DFT results

At the DFT-HSE06 level, wurtzite Al0.83Sc0.17N with O on 6.25% of the anion sites and compensating vacancies on 2.08% of the cation sites (stress-free, one quasi-random Al39Sc8N45O3 cell) shows a static dielectric constant perpendicular to c at fixed strain of 8.30 and a static dielectric constant along c at fixed strain of 11.99.
At the ωB97M-V/SMD//B3LYP-D4 level, the aqueous cleavage of the Ti-O bond of Ti(OH)3-OSi(OH)3 (a cluster model of a silicate of Ti) by water (3 further explicit waters, in pure water, hydrolysis) (remark: this method missed its lab check; includes the metal's uptake of water; the metal may hold too few waters; forms with a further bridge, which can be much lower, were left out) shows a Gibbs free energy of the reactant complex relative to the separated reactants at 25 °C of -1.4 kJ mol⁻¹, a relative Gibbs free energy of the Ti–O cleavage TS at 25 °C (separated reactants = 0) of 30.7 kJ mol⁻¹ and a Gibbs free energy of the product complex relative to the separated reactants at 25 °C of 21.0 kJ mol⁻¹.